Computed values

Crystal, System, Theory, Remark, Stable charge across the gap of amorphous In3GaZn2O8 [e]
indium substituting for aluminum near the interface of amorphous Al2O3 on amorphous In3GaZn2O8, "0.4 Å into the amorphous In3GaZn2O8 from interface 1, at a site bonded to 5 O", HISS, one site in one model; shallow levels aren't counted, 0.00